At the r²SCAN level, the 119Sn Mössbauer spectrum of InGa6Sn [Amm2] shows an isomer shift against CaSnO3 or SnO2 (Sn) of 2.38 mm/s, a quadrupole splitting (Sn) of 0.80 mm/s, a field gradient Vzz (Sn) of -9.56 ×10²¹ V/m² and a field gradient's asymmetry (Sn) of 0.15.
According to r²SCAN, the 119Sn Mössbauer spectrum of MgAg3Sn2 [Cmcm] has an isomer shift against CaSnO3 or SnO2 (Sn) of 2.36 mm/s, a quadrupole splitting (Sn) of 0.82 mm/s, a field gradient Vzz (Sn) of -8.65 ×10²¹ V/m² and a field gradient's asymmetry (Sn) of 0.94.
According to r²SCAN, the 119Sn Mössbauer spectrum of Ag2In6Sn [C2/m] has an isomer shift against CaSnO3 or SnO2 (Sn) of 2.38 mm/s, a quadrupole splitting (Sn) of -0.84 mm/s, a field gradient Vzz (Sn) of 10.0 ×10²¹ V/m² and a field gradient's asymmetry (Sn) of 0.33.
According to r²SCAN, the 119Sn Mössbauer spectrum of BaMgAu₄Sn₂ [R-3m] has an isomer shift against CaSnO3 or SnO2 (Sn) of 2.14 mm/s, a quadrupole splitting (Sn) of 0.04 mm/s, a field gradient Vzz (Sn) of -0.45 ×10²¹ V/m² and a field gradient's asymmetry (Sn) of 0.00.
At the r²SCAN level, the 119Sn Mössbauer spectrum of YMgSn [Pnma] shows an isomer shift against CaSnO3 or SnO2 (Sn) of 1.77 mm/s, a quadrupole splitting (Sn) of -0.95 mm/s, a field gradient Vzz (Sn) of 11.5 ×10²¹ V/m² and a field gradient's asymmetry (Sn) of 0.02.
At the r²SCAN level, the 119Sn Mössbauer spectrum of HfSnSb [P4/nmm] shows an isomer shift against CaSnO3 or SnO2 (Sn) of 1.85 mm/s, a quadrupole splitting (Sn) of 1.60 mm/s, a field gradient Vzz (Sn) of -19.3 ×10²¹ V/m² and a field gradient's asymmetry (Sn) of 0.00.
According to r²SCAN, the 119Sn Mössbauer spectrum of Sr₂Al₇Sn [P-4m2] has an isomer shift against CaSnO3 or SnO2 (Sn) of 2.08 mm/s, a quadrupole splitting (Sn) of 0.99 mm/s, a field gradient Vzz (Sn) of -12.0 ×10²¹ V/m² and a field gradient's asymmetry (Sn) of 0.00.
At the r²SCAN level, the 119Sn Mössbauer spectrum of La2Au2Sn [Immm] shows an isomer shift against CaSnO3 or SnO2 (Sn) of 1.86 mm/s, a quadrupole splitting (Sn) of 1.23 mm/s, a field gradient Vzz (Sn) of -14.8 ×10²¹ V/m² and a field gradient's asymmetry (Sn) of 0.00.
At the r²SCAN level, the 119Sn Mössbauer spectrum of Mg₂Ir₃Sn [R-3m] shows an isomer shift against CaSnO3 or SnO2 (Sn) of 1.43 mm/s, a quadrupole splitting (Sn) of 1.64 mm/s, a field gradient Vzz (Sn) of -19.8 ×10²¹ V/m² and a field gradient's asymmetry (Sn) of 0.00.
At the r2SCAN+rVV10 level, the 119Sn Mössbauer spectrum of ZrSnSe₃ [Pnma] shows an isomer shift against CaSnO3 or SnO2 (Sn) of 3.35 mm/s, a quadrupole splitting (Sn) of 0.88 mm/s, a field gradient Vzz (Sn) of -10.1 ×10²¹ V/m² and a field gradient's asymmetry (Sn) of 0.58.
At the r2SCAN+rVV10 level, the 119Sn Mössbauer spectrum of La2SnSe [I41/amd] shows an isomer shift against CaSnO3 or SnO2 (Sn) of 2.04 mm/s, a quadrupole splitting (Sn) of 0.17 mm/s, a field gradient Vzz (Sn) of -2.09 ×10²¹ V/m² and a field gradient's asymmetry (Sn) of 0.00.
At the r2SCAN+rVV10 level, the 119Sn Mössbauer spectrum of La₂SnSe₄ [C2/m] shows an isomer shift against CaSnO3 or SnO2 (Sn) of 3.92 mm/s, a quadrupole splitting (Sn) of 0.38 mm/s, a field gradient Vzz (Sn) of -4.63 ×10²¹ V/m² and a field gradient's asymmetry (Sn) of 0.07.
At the r²SCAN level, the 119Sn Mössbauer spectrum of MnPd5Sn [P4/mmm] shows an isomer shift against CaSnO3 or SnO2 (Sn) of 1.69 mm/s, a quadrupole splitting (Sn) of 0.68 mm/s, a field gradient Vzz (Sn) of -8.20 ×10²¹ V/m² and a field gradient's asymmetry (Sn) of 0.00.
At the r²SCAN level, the 119Sn Mössbauer spectrum of YbIrSn [P-62m] shows an isomer shift against CaSnO3 or SnO2 (Sn) of 1.68 mm/s, a quadrupole splitting (Sn) of 0.13 mm/s, a field gradient Vzz (Sn) of -1.49 ×10²¹ V/m² and a field gradient's asymmetry (Sn) of 0.56.
According to r2SCAN+rVV10, the 119Sn Mössbauer spectrum of Sr₂SnAs₂ [P4/mbm] has an isomer shift against CaSnO3 or SnO2 (Sn) of 2.69 mm/s, a quadrupole splitting (Sn) of 2.19 mm/s, a field gradient Vzz (Sn) of -26.4 ×10²¹ V/m² and a field gradient's asymmetry (Sn) of 0.00.
According to r²SCAN, the 119Sn Mössbauer spectrum of Ta2SnB [P63/mmc] has an isomer shift against CaSnO3 or SnO2 (Sn) of 1.86 mm/s, a quadrupole splitting (Sn) of 2.02 mm/s, a field gradient Vzz (Sn) of -24.3 ×10²¹ V/m² and a field gradient's asymmetry (Sn) of 0.00.